Calculated properties

BN in P-6m2, +3% biaxial strain in the (0001) plane; rev-vdW-DF2; strain energy: 49.62 meV/atom; direction-averaged in-plane stress σ_ip (positive for tension): 28.29 GPa
cubic NbKO3, +1% biaxial strain in the (001) plane; PET-MAD-S 1.6+D3(BJ) (machine-learned potential); strain energy: 2.985 meV/atom; direction-averaged in-plane stress σ_ip (positive for tension): 3.720 GPa
ordered Ge0.5Si0.5O2 in C222_1, +1% uniaxial strain along [001]; PBE; strain energy: 0.050 meV/atom; uniaxial stress (tension positive): 0.419 GPa
VCu3Se2S2 in Cmm2, -2.4% biaxial strain in the (010) plane; PET-OMAD-S+D3(BJ) (machine-learned potential); strain energy: 6.917 meV/atom; direction-averaged in-plane stress σ_ip (positive for tension): -2.504 GPa
ordered Mo0.5W0.5O3 in Amm2, -0.8% biaxial strain in the (001) plane; LDA (remark: doubtful: it includes the strain energy of another functional's geometry); strain energy: 0.090 meV/atom
LiRuN in P63mc, +2.4% biaxial strain in the (0001) plane, other dimensions held; SevenNet-0 (machine-learned potential); strain energy: 8.916 meV/atom; direction-averaged in-plane stress σ_ip (positive for tension): 4.661 GPa
MgCaSi in Pnma, -2.25% biaxial strain in the (001) plane, other dimensions held; PET-MAD-S 1.6 (machine-learned potential); strain energy: 9.799 meV/atom; direction-averaged in-plane stress σ_ip (positive for tension): -3.203 GPa
Al2IrTa in I-4m2, +1.2% uniaxial strain along [110]; revTPSS (remark: doubtful: it includes the strain energy of another functional's geometry); strain energy: 1.727 meV/atom
NbHfPb2O6 in P4/mmm, +0.5% uniaxial strain along [001]; PBE (remark: doubtful: it includes the strain energy of another functional's geometry); strain energy: -1.153 meV/atom
PdPt2Co3O6 in C2/m, +2.4% biaxial strain in the (001) plane; PBEsol; strain energy: 14.15 meV/atom; direction-averaged in-plane stress σ_ip (positive for tension): 9.292 GPa
cubic CeO2, +1% biaxial strain in the (001) plane; PBEsol; strain energy: 2.866 meV/atom; direction-averaged in-plane stress σ_ip (positive for tension): 3.889 GPa
W3Mo3Co7 in R3m, +3% uniaxial strain along [0001]; PET-OMat-S (machine-learned potential); strain energy: 13.04 meV/atom; uniaxial stress (tension positive): 10.62 GPa
Mn3FeNi4 in P4/mmm, +2% biaxial strain in the (001) plane; PET-OMat-S (machine-learned potential); strain energy: 1.417 meV/atom; direction-averaged in-plane stress σ_ip (positive for tension): 0.838 GPa
CuAu-ordered Ga0.5Al0.5As, +1% biaxial strain in the (001) plane; PBE; strain energy: 1.477 meV/atom; direction-averaged in-plane stress σ_ip (positive for tension): 1.033 GPa
ordered Pt2Ge0.25Si0.75 in P2/m, +1% biaxial strain in the (001) plane, other dimensions held; LDA (remark: doubtful: it includes the strain energy of another functional's geometry); strain energy: 9.885 meV/atom
InYN2 in P4/mmm, +2% uniaxial strain along [110]; PET-MAD-S 1.6 (machine-learned potential); strain energy: 3.950 meV/atom; uniaxial stress (tension positive): 4.425 GPa
Pt5La in P6/mmm, +3.6% shear strain between [1-100] and [11-20]; r2SCAN; strain energy: 4.980 meV/atom; tangential stress: 2.381 GPa
ordered AlW0.5Mo0.5 in C2/m, +2% biaxial strain in the (001) plane; PET-MAD-S 1.6 (machine-learned potential); strain energy: 14.65 meV/atom; direction-averaged in-plane stress σ_ip (positive for tension): 7.465 GPa
alpha-Ti in P6_3/mmc, +1.5% uniaxial strain along [1-100], other dimensions held; MEAM (force field); strain energy: 2.042 meV/atom; uniaxial stress (tension positive): 2.439 GPa
AlBNP in P3m1, -1% biaxial strain in the (0001) plane; PET-OMat-S (machine-learned potential); strain energy: 2.946 meV/atom; direction-averaged in-plane stress σ_ip (positive for tension): -4.154 GPa
ordered CdAl0.5In1.5O4 in R-3m, +2.4% biaxial strain in the (0001) plane; PET-MAD-S 1.6 (machine-learned potential); strain energy: 12.37 meV/atom; direction-averaged in-plane stress σ_ip (positive for tension): 6.213 GPa
BiAlO3 in R-3, +2.4% biaxial strain in the (0001) plane; r2SCAN+D4; strain energy: 12.12 meV/atom; direction-averaged in-plane stress σ_ip (positive for tension): 5.628 GPa
Mn2SiTeO7 in Cm, -2.4% biaxial strain in the (001) plane, other dimensions held; PET-OMat-S (machine-learned potential); strain energy: 9.465 meV/atom; direction-averaged in-plane stress σ_ip (positive for tension): -5.400 GPa
WTiC in Pna21, +1.5% biaxial strain in the (001) plane, other dimensions held; MACE-MPA-0 (machine-learned potential); strain energy: 11.14 meV/atom; direction-averaged in-plane stress σ_ip (positive for tension): 9.010 GPa
Sc2GaAlO6 in P-6m2, -3% biaxial strain in the (0001) plane; SevenNet-l3i5 (machine-learned potential); strain energy: 20.58 meV/atom; direction-averaged in-plane stress σ_ip (positive for tension): -10.75 GPa
NiPd in P-6m2, -0.75% biaxial strain in the (10-10) plane; MEAM (force field); strain energy: 1.359 meV/atom; direction-averaged in-plane stress σ_ip (positive for tension): -2.220 GPa
ordered Sn0.1Si0.4Ge0.5 in I-4m2, -3.6% biaxial strain in the (001) plane; GFN1-xTB (tight binding); strain energy: 21.89 meV/atom; direction-averaged in-plane stress σ_ip (positive for tension): -4.190 GPa
ZrSe3, 2D sheet, +0.8% biaxial strain in its plane; PET-MAD-S 1.6 (machine-learned potential); strain energy: 1.048 meV/atom; average in-plane stress σ_2D (+ tensile, − compressive): 0.793 N/m
CuCo5Ru in P-6m2, +2.4% shear strain between [0001] and [1-100]; SevenNet-l3i5 (machine-learned potential); strain energy: 1.406 meV/atom; tangential stress: 1.599 GPa
CdPbSSe in R3m, +2% uniaxial strain along [0001], other dimensions held; PBE; strain energy: 2.337 meV/atom; uniaxial stress (tension positive): 1.484 GPa
Ga6WZr in C2/m, -1% biaxial strain in the (010) plane; MACE-MPA-0 (machine-learned potential); strain energy: 1.606 meV/atom; direction-averaged in-plane stress σ_ip (positive for tension): -1.625 GPa
ordered In0.125Ga0.875P in P3m1, +3% biaxial strain in the (0001) plane; GFN1-xTB (tight binding); strain energy: 18.43 meV/atom; direction-averaged in-plane stress σ_ip (positive for tension): 4.081 GPa